{"compound": "CdCuO2", "space_group": "R3m", "method": "DFT-PBE", "remark": "doubtful", "net magnetic moment [μB/atom]": 0.14}